DFT results

Q: What does r²SCAN give for tetragonal LaCo9Si4 in I4/mcm?
A: The 5d-projected electron count per La site in the occupied bands is 2.4, the normalized first moment of the occupied La 5d projected density of states about E_F is -3.12 eV, the 4f-projected electron count per La site in the occupied bands is 0.2, the normalized first moment of the occupied La 4f projected density of states about E_F is -1.95 eV, the 3d-projected electron count per Co site in the occupied bands is 7.9 and the normalized first moment of the occupied Co 3d projected density of states about E_F is -2.36 eV.

Task: estimate the r²SCAN result for orthorhombic Sc5RhPd2 in Pbam.
Answer: 3d-projected electron count per Sc site in the occupied bands 1.8, normalized first moment of the occupied Sc 3d projected density of states about E_F -1.89 eV, 4d-projected electron count per Rh site in the occupied bands 8.4, normalized first moment of the occupied Rh 4d projected density of states about E_F -2.97 eV, 4d-projected electron count per Pd site in the occupied bands 9.3 and normalized first moment of the occupied Pd 4d projected density of states about E_F -3.65 eV

Q: What does r²SCAN give for monoclinic Rh3Pt4Cu2 in C2/m?
A: The 4d-projected electron count per Rh site in the occupied bands is 8.2, the normalized first moment of the occupied Rh 4d projected density of states about E_F is -2.75 eV, the 5d-projected electron count per Pt site in the occupied bands is 8.9, the normalized first moment of the occupied Pt 5d projected density of states about E_F is -3.68 eV, the 3d-projected electron count per Cu site in the occupied bands is 9.7 and the normalized first moment of the occupied Cu 3d projected density of states about E_F is -2.46 eV.

Q: What does r2SCAN+U give for orthorhombic NaPbMnO4 in Imma?
A: The 6s-projected electron count per Pb site in the occupied bands is 1.0, the centroid of the occupied Pb 6s PDOS (E_VBM = 0) is -7.54 eV, the 6p-projected electron count per Pb site in the occupied bands is 0.9, the centroid of the occupied Pb 6p PDOS (E_VBM = 0) is -3.97 eV, the 3d-projected electron count per Mn site in the occupied bands is 4.9 and the centroid of the occupied Mn 3d PDOS (E_VBM = 0) is -3.58 eV.